At the r²SCAN level, LaNi₄As₃ [P4/mmm, no. 123] shows a number of 5d electrons per lanthanum atom in filled states of 2.2, a number of 4f electrons per lanthanum atom in filled states of 0.2, a DOS-weighted average of E − EF over occupied La 4f states of -1.99 eV, a number of 3d electrons per nickel atom in filled states of 8.9, a DOS-weighted average of E − EF over occupied Ni 3d states of -2.04 eV and a number of 4s electrons per arsenic atom in filled states of 1.6. According to r²SCAN, Ca₂Pt₃Ge₅ [Ibam, no. 72] has a Fermi-level DOS including spin-orbit effects of 0.32 per eV per atom. At the r2SCAN+rVV10 level, Cs₅CuO₂Se [P4/mmm, no. 123] shows a CBM effective mass of 0.74 m_e. At the r2SCAN+rVV10 shifted to the HSE06 gap level, K₂NaGdCl₆ [Fm3̄m, no. 225] shows a zero-frequency electronic refractive index of 1.60, an electronic part of the relative permittivity (εel) of 2.55, a real refractive index (589 nm) of 1.61, an Abbe number of 50, a direct absorption edge (α = 1 μm⁻¹) of 6.27 eV and a calculated onset energy in excess of the band gap Eg of 0.08 eV. At the r2SCAN+U level, SrPb₂PuO₆ [C2/m, no. 12] shows a magnetic moment per atom of 0.0 μB per atom. At the r²SCAN level, LaRhPdSnSb [P4/nmm] shows a nearest-neighbour Pd–Sb distance of 2.61 Å, a nearest-neighbour Rh–Sb distance of 2.64 Å, a nearest-neighbour Pd–Sn distance of 2.70 Å and a nearest-neighbour La–Sb distance of 3.40 Å. According to r2SCAN+rVV10, MgHg₃S₄ [P4̄3m, no. 215] has an average volume per atom of 25 Å³/atom. At the r2SCAN+U level, Co₂As₂O₇ [P1, no. 1] shows a CBM effective mass of 0.39 m_e. According to r2SCAN+rVV10, RbSrSnSe₃ [Cmcm, no. 63] has a N_4d(EF) of Sr in states/(eV·Sr atom) of 0.010, a N_5s(EF) of Sn in states/(eV·Sn atom) of 0.11, a N_5p(EF) of Sn in states/(eV·Sn atom) of 0.080 and a N_4p(EF) of Se in states/(eV·Se atom) of 0.069. At the r²SCAN level, Ba₂Pd₂Zn [C2/c, no. 15] shows a CIE 1976 lightness of 74, a redness (a*) of 5, a CIELAB b* (+ yellow, − blue) of 4 and a CIELAB chroma C* of 6. According to r²SCAN, Ca₂Rh₂As [C2/c, no. 15] has a plasma frequency ωp of 2.27 eV, a root mean square (RMS) electron velocity on the Fermi surface of 4.64 ×10⁵ m/s, a ρ0λ product of 48.5 ×10⁻¹⁶ Ω m², a lowest plasma frequency ωp of 1.41 eV, a highest plasma frequency ωp in any direction of 3.25 eV and a ρλ along the most favorable axis of 27.3 ×10⁻¹⁶ Ω m². At the r²SCAN level, Zn₂SnO₄ [Cmmm, no. 65] shows an electron mass parallel to the a-axis of 0.21 m_e, an electron m* (∥ b) of 0.21 m_e and an electron effective mass along the c axis of 0.23 m_e. Experiment gives Zn2SnO4 (Fd-3m) an electron mass of 0.23 m_e.